Computed values

formula & symmetry & system & theory & remark & result \\
\hline
PdAg3 & Pmmn & - & PBEsol & - & density of electronic states g(E) within roughly 0.4 eV on either side of the Fermi level 0.278 states/eV per atom \\
Cu2HgSnS4 & I-42m & Co substituting for Hg, 1 in 4 & PBEsol+DMFT & - & largest long-lived d-shell local moment in the paramagnetic state 2.829 μB; largest instantaneous d-electron local moment 2.878 μB \\
CuMgO4Pd & Imma & - & LDA & doubtful: the moment doesn't fit the electron count, so bands are partly filled on this k-mesh & calculated electronic gap between occupied and empty levels 0.000 eV \\
FePdSi2Y (100) & I-4m2 & 11.8 Å thick film & r²SCAN & doubtful & density of electronic states g(E) within roughly 0.2 eV on either side of the Fermi level 0.562 states/eV per atom; electron spin polarization in an energy window around E_F -6.19 %; largest atomic spin magnetic moment 2.240 μB \\
β-arsenic telluride & R-3m & Si_Te defect (3-fold site), 1/21 substitution & rVV10 & - & energy of substitution 1.1 eV \\
Ti4AuZn & P4/mmm & - & mTASK & - & density of electronic states g(E) within roughly 0.2 eV on either side of the Fermi level 0.532 states/eV per atom \\
Ge13Si & R3 & - & GFN1-xTB (tight binding) & - & K_0 68 GPa \\
CuRhSnTi & F-43m & Hf_Ti defect, 1/8 substitution & r²SCAN & - & a-axis lattice constant 6.281 angstrom; avg. dopant–NN distance (8 neighbors) 2.770 angstrom; per-atom volume change ΔV/V_0 0.979 % \\
Cs4Mg2Cd2SbAs3 & Fmm2 & - & LDA & - & mixing energy relative to Cs2MgCdAs2 and Cs2MgCdSb2 in the P-4m2 structure 9.332 meV atom⁻¹ \\
C2CrMo3N2 & P3m1 & - & LDA & doubtful: it includes the strain energy of another functional's geometry & heat of formation -0.5 eV/atom \\
BRu2Si2Y2 & C2/m & C_B defect, 1/4 substitution & optB88-vdW & doubtful: it includes the strain energy of another functional's geometry & energy of substitution 0.2 eV \\
BaGaIn2 & Amm2 & - & PBEsol & - & heat of formation -0.4 eV/atom \\
VSe2 & P-6m2 & - & LDA & - & calculated VBM–CBM gap 0.0 eV \\
NaCl-type uranium antimonide (001) & - & 15.2 Å thick film & PBEsol & - & average nearest-neighbour interatomic distance 3.000 angstrom; height difference between the highest and lowest nuclei in the film 12.62 angstrom; minimum distance between any two atoms 2.933 angstrom \\
ReS3SeW & - & 2D slab & r²SCAN & doubtful: the cell and its end members may not have kept one structure & mixing energy relative to isostructural WReS4 and WReSe4 sheets -8.657 meV atom⁻¹ \\
Hg4S2SeTe & Pmm2 & I_Se defect, 1/4 substitution & HSE06 & - & calculated electronic gap between occupied and empty levels 0.000 eV \\
Y2Sc4InGaC2 & I4/mmm & - & vdW-DF2 & doubtful: differences from other cells or methods may come from unequal k-meshes, smearings or other settings & K_0 83 GPa \\
NpOSe & P4/nmm & P_Se defect, 1/8 substitution & LDA+U & - & net spin magnetisation per cell 25.75 μB; largest atomic spin magnetic moment 3.011 μB \\
La18Ir3Co2Ni & P-1 & - & PBEsol & - & calculated density 6.933 g cm⁻³; average nearest-neighbour interatomic distance 2.761 angstrom; a-axis lattice constant 7.612 angstrom; lattice parameter b 10.19 angstrom; c 11.74 angstrom; mean interatomic distance between cobalt and its 6 nearest neighbouring atoms 2.735 angstrom \\
AgCsKSb & P21/m & Bi_Sb defect, 1/8 substitution & SevenNet-l3i5 (machine-learned potential) & doubtful: it relaxed to a cell whose proportions differ from the given one's by over 8% & energy of substitution 0.3 eV \\
GeNbSc & I4/mmm & - & HSE06 & doubtful: it includes the strain energy of another functional's geometry & heat of formation -0.7 eV/atom \\
Cu3Ag3Sn2Sb2 & Pm & - & PBEsol & - & G_VRH 21.50 GPa; Hill-averaged Young's modulus 59.65 GPa; highest Gamma-point phonon wavenumber of the calculated cell 181.9 cm^-1; Poisson's ratio (Hill) 0.387; isotropic aggregate V_P 3.659 km s⁻¹; transverse elastic wave velocity in the polycrystal 1.570 km s⁻¹ \\
Ir3Ru (11-20) & R-3m & 8.1 Å thick film & PBEsol & - & surface formation energy 3.4 J/m² \\
Au2S2Se2SnSr & C2 & - & r²SCAN & doubtful: it relaxed to a cell whose proportions differ from the given one's by over 8% & conduction-band effective mass 0.48 m_0 \\
Ag4LaZn & F-43m & Ni_Ag defect, 1/16 substitution & r²SCAN & - & a-axis lattice constant 7.836 angstrom; avg. dopant–NN distance (6 neighbors) 2.671 angstrom; per-atom volume change ΔV/V_0 -1.852 % \\
Y2Ni2Sn & Immm & (010) surface, 5.6 Å film & r²SCAN & - & density of electronic states g(E) within roughly 0.2 eV on either side of the Fermi level 0.697 states/eV per atom \\
FeIr3 & P4/mmm & W_Fe defect, 1/8 substitution & optB88-vdW & doubtful: it includes the strain energy of another functional's geometry & energy of substitution -1.3 eV \\
F12NiTa2 & P-1 & 2D slab, 1 ML & HSE03 & - & calculated VBM–CBM gap 6.0 eV \\
BaFMgP & P4/nmm & - & HISS+SOC & - & calculated VBM–CBM gap 2.7 eV \\
AsPdS & P213 & Te_S defect, 1/8 substitution & optB86b-vdW & - & density of electronic states g(E) within roughly 0.4 eV on either side of the Fermi level 0.424 states/eV per atom \\
LaSeSn & I4/mmm & - & PET-OMAD-S (machine-learned potential) & - & heat of formation -1.3 eV/atom \\
CsH2KPd (110) & I4mm & 12.0 Å thick film & HLE17 & - & VBM depth below vacuum 3.5 eV \\